Calculated properties

La2Pd7Al12 [P-6] / DFT (r2SCAN) / avg. Bader vol. (La): 22.0 Å^3 / avg. Bader vol. (Pd): 28.9 Å^3 / avg. Bader vol. (Al): 9.6 Å^3
In8Ga5Sn [I-4] / DFT (r2SCAN) / electronic DOS at the Fermi energy: 0.42 per eV per atom
PdCuAl3 [Cmc2_1] / DFT (r2SCAN) / Pd-4d N(EF) per eV per Pd atom: 0.074 / Cu-3d N(EF) per eV per Cu atom: 0.040 / Al-3p N(EF) per eV per Al atom: 0.11
KSrCrCl6 [P-31c] / hybrid DFT (HSE06) / calculated smallest direct band-gap energy Eg,dir: 4.31 eV
Li3NpS3 [R-3] / r²SCAN shifted to the HSE06 gap / ordinary-ray index of refraction at a wavelength of 589 nm: 2.39 / RI at 589 nm (along c): 2.24
Ta5B2P [I4/mcm] / DFT (r2SCAN) / shear modulus μ: 184 GPa / Young's modulus (Y): 450 GPa / negative ratio of transverse to axial strain: 0.22 / ρ: 14.6 g/cm3 / bulk modulus: 267 GPa / universal anisotropic index: 0.04
K4Mo3O7(O2)4·2H2O [P-1] / hybrid DFT (HSE06) / calculated smallest direct band-gap energy Eg,dir: 4.04 eV / calculated band-gap energy (incl. SOC): 4.03 eV
Zn3Ga2Cr12S24 [I-4m2] / DFT (r2SCAN) / principal component of the electric field gradient at the gallium site: -2.77 ×10²¹ V/m² / gallium electric field gradient (EFG) asymmetry parameter: 0.80 / magnitude of the Ga quadrupole coupling constant: 11.4 MHz / highest-frequency Ga NQR line: 6.30 MHz
Ru2GaAs [P4/mmm] / DFT (r2SCAN) / ħω_p (intraband, unscreened): 6.30 eV / lowest principal unscreened plasma frequency: 5.36 eV / lowest plasmon frequency: 22.29 eV / solar absorptance of an opaque sample: 44 % / luminous transmittance of a 10 nm thick film: 20 % / width of the hyperbolic frequency range: 0.00 eV
NaNpCl5 [C2/c] / r²SCAN+U / magnitude of the Np spin magnetic moment with spin-orbit coupling: 2.71 Bohr magnetons / total spin magnetic moment with spin-orbit coupling: 2.87 μB per formula unit
magnesium cobalt sulfide [Fd-3m] / hybrid DFT (HSE06) / calculated smallest direct band-gap energy Eg,dir: 2.63 eV / calculated band-gap energy (incl. SOC): 1.92 eV
Ag3SbSe4 [Pmn2_1] / r²SCAN+rVV10 / electron m* (∥ a): 0.13 m0 / effective electron mass in the c direction: 0.15 m0 / electron m* (∥ b): 0.17 m0